Task: estimate the DFT-LDA result for Ca3ZnO4 (Pm-3m) (remark: without LO-TO splitting).
Answer: highest Γ-point phonon frequency 434 1/cm

Task: estimate the DFT (PBEsol) result for zircon ThGeO4 (-3% uniaxial deformation along [100]) (remark: without LO-TO splitting).
Answer: highest Γ-point phonon frequency 827 1/cm

Q: What does DFT (PBE) give for CaF2-type NiSi2 (+3.6% axial strain along [001] at fixed cross-section) (remark: without LO-TO splitting)?
A: The highest Γ-point phonon frequency is 305 1/cm.

Q: What does revPBE give for MgBe2P2 (P-3m1) (remark: without LO-TO splitting)?
A: The highest Γ-point phonon frequency is 511 1/cm.